Simulation summary

a-InGaZnO$_{4}$ model prepared by cooling at 270 K/ps, O atom (neighbours Zn at 1.85 Å (which has 3 O), In at 2.03 Å (4 O), In at 2.22 Å (6 O); 3.19 Å from the defect) at an O vacancy (charge +2; the missing O was bonded to 2 In and 1 Zn; nearest metals Zn at 2.0 Å, In at 2.0 Å, In at 2.6 Å, Ga at 3.1 Å and Ga at 3.2 Å) by HSE06 ΔSCF on r²SCAN geometries (remark: not checked against measurements; a learned potential made the glass; without the cell's charged background, about 0.2 eV higher per unit of positive charge) -> core-level O 1s binding-energy shift (relative to its element's mean in the defect-free film) 0.08 eV
vacant O site in amorphous In$_{2}$O$_{3}$, model 7 (180 atoms/cell) by HSE06 (remark: a learned potential made the glass; not checked against measurements; the RPA puts such levels lower in energy) -> transition level below conduction band (+2/0, between each charge's most stable site) -0.40 eV
germanium substituting for indium together with added hydrogen near the amorphous HfO$_{2}$/amorphous In$_{2}$O$_{3}$ interface, a-In$_{2}$O$_{3}$ side of interface 1, d = 3.1 Å by r2SCAN (remark: one site in one model; includes a wider rearrangement of the stack; not checked against measurements) -> binding energy (positive if bound) relative to a free H atom (Fermi level at the VBM of amorphous In2O3) 4.80 eV, binding energy (positive if bound) relative to a free H atom (Fermi level at mid-gap of amorphous In2O3) 4.24 eV, binding energy (positive if bound) relative to a free H atom (Fermi level at the CBM of amorphous In2O3) 3.79 eV
amorphous multicomponent oxide with In, Ga and Zn cations in a mole ratio of 1:3:6, Zn atom (bonded to 4 O; 3.72 Å from the defect) at an O vacancy holding one H (charge -1; as H on metal; the missing O was bonded to 2 Ga and 2 Zn; nearest metals Ga at 1.8 Å, Ga at 2.2 Å, Zn at 2.4 Å, Zn at 2.6 Å and Zn at 2.9 Å) by r2SCAN (remark: such values missed their lab check; a learned potential made the glass; metals trap two of the electrons, and in HSE06 such forms are almost never as stable as charge +1) -> quadrupole coupling C_Q of ⁶⁷Zn 18.5 MHz, field-gradient asymmetry η 0.74
amorphous In-Ga oxide (In:Ga = 2:1), Ga atom (bonded to 4 O at 1.80 to 1.89 Å) (the higher in coupling of 2 such), defect-free, quenched sample 1 by r2SCAN (remark: such values missed their lab check; a learned potential made the glass) -> quadrupole coupling C_Q of ⁷¹Ga 19.0 MHz, field-gradient asymmetry η 0.87
Cu_Zr point defect in suspended monolayer 1T-ZrS$_{2}$ by HSE06 (remark: a lower bound, as the guest's own compounds aren't counted; not checked against measurements) -> formation energy when neutral (Zr-rich, with Cu from fcc Cu) 6.71 eV, formation energy when neutral (S-rich, with Cu from fcc Cu) 1.42 eV
vapor-phase Rh(CO)(PH$_{3}$) splitting into neutral Rh(CO) and PH$_{3}$ fragments by CCSD(T)//ωB97X-D3(BJ) (remark: not checked against measurements) -> bond dissociation energy at 0 K 1.46 eV
dehydrated amorphous SiO$_{2}$ with 1.4 free OH groups per nm² and strained, exposed Si atoms, reaction SiH3Me → SiCH5* + H* (SiH3Me = methylsilane), 1.45 nm² of surface per supercell by HSE06-D3(BJ)//r²SCAN+rVV10 (remark: not checked against measurements; one patch of a glass that a learned potential made; the slab has a lower form) -> reaction energy (from the separated reactants to the adsorbed products) -1.59 eV
the aqueous cleavage of the Si-O bond of SiF2-O in the ring SiF2O(SiH2O)2 (a cluster model of strained SiO2) by water (helped by H3PO4), 3 further explicit waters, etchant at 1 mol/L, associative path by LC-ωPBE-D3(BJ)/SMD//B3LYP-D4 (remark: this method missed its lab check; the change with temperature is unreliable) -> log10 of the Eyring rate per bond in s⁻¹ (80 °C, 1 mol/L of etchant) 3.6, log10 of the Eyring rate per bond in s⁻¹ (160 °C, 1 mol/L of etchant) 3.4
wurtzite gallium nitride, pair made of a vacancy on the nitrogen sublattice and a cadmium-for-gallium substitution (VN–CdGa), total magnetization (μB): 0 for q = +2, 1 for q = +1 by DD-r²SCAN (remark: one charge is never the lowest (negative U); such values missed their lab check) -> vertical emission energy if radiative (electron capture at charge +2) 1.87 eV, vertical photoionization energy (electron release from charge +1) 3.62 eV, vertical emission energy if radiative (hole capture at charge +1) 0.07 eV, vertical photoionization energy (hole release from charge +2) 1.82 eV
purple plague (AuAl$_{2}$) (space group Fm-3m, cubic) by r²SCAN with spin–orbit coupling (remark: not checked against measurements) -> ballistic conductance per area (across the (001) plane) 0.644 ×10¹⁵ S/m², ballistic conductance per area (across the (110) plane) 0.654 ×10¹⁵ S/m², ballistic conductance per area (across the (111) plane) 0.699 ×10¹⁵ S/m², ballistic conductance per area (mean over all planes) 0.668 ×10¹⁵ S/m²
gas-phase reaction TeHBr → Te + HBr by PBE0-D3(BJ) (remark: not checked against measurements; spin-orbit coupling is treated only roughly) -> reaction enthalpy at 298 K 122.9 kJ/mol, reaction entropy at 298 K and 1 bar 97 J/(mol K)
the gas-phase ion-pair formation e⁻ + C2F5Br → CF2BrCF2⁺ + F⁻ + e⁻, parent molecule: bromopentafluoroethane by ωB97M-V//ωB97X-D3(BJ) (remark: not checked against measurements) -> thermochemical threshold energy at 0 K 10.65 eV
carbon (space group Fd-3m, cubic), zinc at a substitutional site (ZnC), most stable geometry for each charge state by DD-r²SCAN -> relaxation volume (charge -1, Fermi level at the valence band top) 10.2 Å³, relaxation volume (charge -1, Fermi level at the conduction band bottom) 9.3 Å³, slope of the formation energy with tensile biaxial strain in the (001) plane (charge -1, Fermi level at the valence band top) -532 meV/%, slope of the formation energy with tensile strain under uniaxial stress along [110] (charge -1, Fermi level at the valence band top, minimum over orientations) -304 meV/%, slope of the formation energy with tensile strain under uniaxial stress along [110] (charge -1, Fermi level at the valence band top, maximum over orientations) -222 meV/%
pentatitanium trisilicide (space group P6$_{3}$/mcm, hexagonal), Na impurity, rich conditions defined by equilibrium with the elemental solids or by vacancy formation energies falling to zero, other intermetallic or compound phases disregarded by PBEsol on r²SCAN geometries (remark: not checked against measurements) -> equilibrium activation energy of diffusion as an interstitial, from its most stable site (Ti-rich) 1.30 eV, equilibrium activation energy of diffusion as an interstitial, from its most stable site (Si-rich) 2.65 eV
single Cu adatom on 1 ML pseudomorphic Mo/Ru(0001) by transition-state theory on PBEsol with r²SCAN+rVV10's prefactor (remark: not checked against measurements; the added element's arrangement is assumed) -> rate per path of hopping in the easiest direction (25 °C) 5.4e+10 s⁻¹
(100) face of Hf$_{0.5}$Zr$_{0.5}$O$_{2}$ in the monoclinic P21/c phase, with water at a chemical potential of -1.5 eV from a free molecule's energy at 0 K, lowest termination found by r²SCAN+rVV10 (remark: this method missed its lab check) -> surface energy 1.66 J/m²
CH$_{3}$CH$_{2}$CH$_{2}$CH* → CH$_{3}$CH$_{2}$CH$_{2}$C* + H* on the Si-terminated C54-TiSi$_{2}$(111) surface by rev-vdW-DF2 -> C-H distance in the transition state (breaking bond) 1.66 Å, magnitude of the transition state's imaginary frequency (rigid slab) 913 cm-1, net Bader charge on the adsorbate in the transition state -1.71 e, zero-point correction to the forward barrier -0.14 eV
zincite (zinc oxide), nitrogen-for-oxygen substitution (NO), charge +1, spin 1, about C1 symmetry, nucleus: Zn with 3 O at 1.92 Å and 1 N at 2.19 Å, 2.19 Å from the atom with the most spin, mean of 2 alike by DD-PBE0 on HSE06 geometries (remark: this charge is never the stable one; the isotropic part lacks core polarization) -> isotropic ⁶⁷Zn hyperfine coupling a -24.8 MHz, axial ⁶⁷Zn hyperfine coupling b (A∥ = a + 2b) 4.32 MHz
a parallel bilayer of MoS2 with its upper layer shifted 1/6 of the cell's long diagonal from AbA AbA stacking, under a vertical pressure of 8 GPa, sites lettered from the bottom, anions in capitals, AbA BcB is at 1/3 by r²SCAN+rVV10 (remark: not checked against measurements) -> energy (enthalpy) relative to AbA BcB stacking 182.31 meV per unit cell, interlayer spacing between the facing atomic planes 2.905 Å, electrostatic potential step (vacuum above minus below) -29.9 mV
electron-impact ion-pair formation from gas-phase SiCl$_{3}$(OSiH$_{3}$) giving SiCl$_{2}$(OSiH$_{3}$)⁺ and Cl⁻ by B2GP-PLYP-D3(BJ)//ωB97X-D3(BJ) (remark: not checked against measurements) -> thermochemical threshold energy at 0 K 8.47 eV
SiCl$_{2}$CH$_{3}$ dissociation into CH$_{3}$ and SiCl$_{2}$ on the Si-terminated (011) surface of PtSi (lattice axes b < a < c) by harmonic transition-state theory on optB88-vdW//rev-vdW-DF2 (remark: the same calculation in rev-vdW-DF2 missed its lab check on barriers) -> log10 of the forward rate constant in s⁻¹ (200 °C) -2.7, log10 of the forward rate constant in s⁻¹ (300 °C) -0.1, log10 of the forward rate constant in s⁻¹ (400 °C) 1.8, log10 of the backward rate constant in s⁻¹ (300 °C, per site at unit coverages) -2.0
the gas-phase addition MoO2(acac)2 + SiH4 → MoH(O)(SiH3O)(acac)2, acac: acetylacetonate by PBE0-D3(BJ)//ωB97X-D3(BJ) (remark: not checked against measurements) -> reaction enthalpy at 298 K -12.3 kJ/mol
gas-phase dissociative attachment (e + AlH(NH$_{2}$) → NH$_{2}$ + AlH⁻) by B2GP-PLYP-D3(BJ)//ωB97X-D3(BJ) (remark: not checked against measurements) -> thermochemical threshold energy at 0 K 2.99 eV
gaseous Mo(SiMe3)F5, name: pentafluoro(trimethylsilyl)molybdenum by binary-encounter-Bethe (BEB) theory on Hartree-Fock orbitals with an ωB97M-V threshold (remark: not checked against measurements; Hartree-Fock's electronic state may differ from DFT's) -> electron-impact ionization rate coefficient (Maxwellian electrons, kT = 2 eV) 1.5e-16 m³/s, electron-impact ionization rate coefficient (Maxwellian electrons, kT = 3 eV) 1.6e-15 m³/s, electron-impact ionization rate coefficient (Maxwellian electrons, kT = 5 eV) 1.3e-14 m³/s, electron-impact ionization rate coefficient (Maxwellian electrons, kT = 10 eV) 9.2e-14 m³/s
tetragonal (P42/nmc) HfO2 with Sn on 6.25% of the cation sites, clamped to the polar phase's (111) plane at +2% biaxial strain, in its own lowest orientation, one quasi-random Hf30Sn2O64 cell by r²SCAN+rVV10 (remark: the tetragonal cell is distorted, and is tetragonal only on average) -> mean Born effective charge of Sn 4.34 e, mean Born effective charge of Hf 5.20 e, mean Born effective charge of O -2.57 e
OH⁻-mediated Ge–O bond scission in the GeO$_{2}$ model cluster Ge(OH)$_{3}$-OGe(OH)$_{3}$ in water, plus 3 explicit H2O, etchant conc. 1 M, proceeding associatively by ωB97M-V/SMD//B3LYP-D4 (remark: this method missed its lab check) -> Gibbs energy of the reactant complex relative to the separated reactants (25 °C) -24.9 kJ/mol, Gibbs energy of the first transition state relative to the separated reactants (Ge-O forms and H transfer, 25 °C) -7.6 kJ/mol, Gibbs energy of the intermediate relative to the separated reactants (adduct, 25 °C) -38.1 kJ/mol, Gibbs energy of the second transition state relative to the separated reactants (Ge-O breaks, 25 °C) 1.3 kJ/mol, Gibbs energy of the product complex relative to the separated reactants (25 °C) -19.4 kJ/mol
isolated Pd atom on suspended graphene with a 555-777 reconstructed double vacancy by rev-vdW-DF2 on r²SCAN+rVV10 geometries (remark: the same calculation in r2SCAN+rVV10 missed its lab check) -> binding energy (at its deepest site, against the free atom, positive if bound) 1.99 eV, energy relative to the free atom (at the transition state for passing through) 2.79 eV, energy relative to an adatom on the pristine sheet (at its deepest site) -0.68 eV, energy relative to an adatom on the pristine sheet (at the transition state for passing through) 4.09 eV
rutile tin dioxide (space group P4$_{2}$/mnm, tetragonal), pair made of a vacancy on the oxygen sublattice and a fluorine-for-oxygen substitution (VO–FO), charge +1, atom: O with 3 Sn at 2.04 to 2.09 Å, 2.8 Å from the defect by HSE06 ΔSCF on r²SCAN geometries (remark: such values missed their lab check) -> core-level O 1s binding-energy shift (relative to the perfect crystal) 0.46 eV
4H-silicon carbide (space group P6$_{3}$mc, hexagonal), carbon divacancy (VC–VC), 4H structure, complex on a C k-site and a second C k-site, net charge -1, spin state S = 1/2, approximate point group C1 by r²SCAN on HSE06 geometries -> net spin on all the C atoms 0.25 electrons, net spin on all the Si atoms 0.75 electrons
clean TiN(100) with adsorbed HI, adsorbed without dissociation, 0.86/nm² by rev-vdW-DF2 (remark: the same calculation in r2SCAN+rVV10 missed its lab check; the program warned about an electronic state; at best metastable, as a reacted form is lower in r2SCAN+rVV10) -> adsorption energy (negative if bound) -0.37 eV
vanadium disilicide (space group P6$_{2}$22, hexagonal), P substituting for V in an off-center position by PBEsol + defect scattering theory (remark: not checked against measurements; only the initial slope, as a whole at.% may add far less) -> residual resistivity in the dilute limit (averaged over directions) 65.9 μΩ cm per at.%